Simulation summary

Compound & Symmetry & System & Theory & Remark & Result \\
\hline
HfZrO₄ (hafnium zirconium oxide) & Pc, No. 7 & substitutional tantalum on the hafnium site neighboring substitutional magnesium on the hafnium site, polar orthorhombic phase, Hf and Zr in alternate (001) planes, charge 0, spin 1/2, about C1 symmetry, nucleus: O with 2 Hf at 2.02 to 2.21 Å and 1 Zr at 2.17 Å, 2.62 Å from the atom with the most spin & DD-PBE0 on HSE06 geometries & - & isotropic ¹⁷O hyperfine coupling a -11.4 MHz; axial ¹⁷O hyperfine coupling b (A∥ = a + 2b) -11.9 MHz; quadrupole coupling eQVzz/h of ¹⁷O 1.87 MHz; net spin on the atom (in its Voronoi cell) 0.068 electrons \\
initially bare ZrN(100), after adsorbing 19.1 F per nm² & - & 0.84 nm² cell & r2SCAN+rVV10 & a rebuilt layer, which a real surface needn't reach; the slab may be too thin & mean Bader charge (added F bonded to 2 Zr) -0.74 e; mean F-Zr bond length (added F bonded to 2 Zr) 2.131 Å \\